We ran r2SCAN on tetragonal Ti₃Fe₄Ge (space group P4/mmm, no. 123) and found that its modulus of rigidity (G) is 137 GPa and its Young modulus is 339 GPa.

We ran r2SCAN on NiTi7N8 (space group Fm-3m) and found that its modulus of rigidity (G) is 183 GPa and its Young modulus is 453 GPa.

When tetragonal potassium ferrite (space group I-42d, no. 122) is calculated with r2SCAN+U, the modulus of rigidity (G) is 23 GPa and the Young modulus is 61 GPa.

We ran r2SCAN on tetragonal K₂GaAlS₄ (space group I-4, no. 82) and found that its modulus of rigidity (G) is 14 GPa and its Young modulus is 38 GPa.

When monoclinic Nb₂Mn₃Te (space group C2, no. 5) is calculated with r2SCAN, the modulus of rigidity (G) is 94 GPa and the Young modulus is 225 GPa.

When rhombohedral NaPb₂O₄ (space group R-3m, no. 166) is calculated with r2SCAN, the modulus of rigidity (G) is 32 GPa and the Young modulus is 84 GPa.

We ran r2SCAN on orthorhombic Cr₄VWS₁₂ (space group Amm2, no. 38) and found that its modulus of rigidity (G) is 21 GPa and its Young modulus is 52 GPa.

We ran r2SCAN on tetragonal Ba₂TiNbO₆ (space group I4₁/amd, no. 141) and found that its modulus of rigidity (G) is 109 GPa and its Young modulus is 273 GPa.